{"formula": "RbKO", "sg": "P6̄2m", "xc": "HSE06", "calculated bandgap [eV]": 3.43}
{"formula": "MgCoZn", "sg": "Imma", "xc": "PBEsol+DMFT at 600 K with a fixed double counting, paramagnetic", "DMFT bandgap Eg in the PM phase [eV]": 0.0, "DMFT mass enhancement": 2.1, "γ_DMFT per f.u. [mJ/(mol K²)]": 29.9, "maximum instantaneous local moment along a single axis (DMFT) [μ_B]": 1.42, "largest long-lived local moment along one axis in paramagnetic DMFT [μ_B]": 0.6}
{"formula": "Sn₂SeS", "sg": "Pmc2₁", "xc": "r2SCAN+rVV10", "calculated smallest direct gap [eV]": 1.18}
{"formula": "nickel orthovanadate", "sg": "Cmce", "xc": "r2SCAN+U", "crystal density [g/cm³]": 4.85, "decomposition energy (negative if stable) [meV atom⁻¹]": -24, "measured": "density 4.86 g/cm³ (powder, X-ray density, X-ray and neutron diffraction)"}